Computed values

## a-InGaZnO$_4$ (low density, 5.53 g/cc), In atom (bonded to 4 O; 2.79 Å from the defect) at an O vacancy (charge +2; the missing O was bonded to 2 In, 1 Ga and 1 Zn; nearest metals Ga at 2.0 Å, Zn at 2.0 Å, In at 2.2 Å, In at 2.7 Å and In at 2.8 Å)
r2SCAN results
remark: not checked against measurements; a learned potential made the glass; without the cell's charged background, about 0.2 eV higher per unit of positive charge; with the core hole its sign may differ
initial-state In 1s binding-energy shift (relative to its element's mean in the defect-free film): 0.40 eV
initial-state In 1s binding-energy shift (relative to the same atom without the defect): 0.26 eV